First-principles data

r2SCAN gives LiBeB4N5 (Cmcm) a calculated density of 2.10 g/cm³, a signed distance to the hull of all other phases (positive above) of 19 meV per atom and a cohesive energy Ec of 6.18 eV/atom. PBEsol predicts that B2 ScPt (Pm-3m) has a magnetic moment of 0.00 μB/atom. a learned potential, Reuss's bound at 300 K, on a structure that the potential relaxed and DFT didn't gives Na5Pt6Ge6 (Im-3m) a Reuss bulk modulus at room temperature from a machine-learning interatomic potential of 62.7 GPa. r²SCAN, from the Fermi surface gives CaPtSn (Pnma) a mean intraband plasma frequency of 3.87 eV.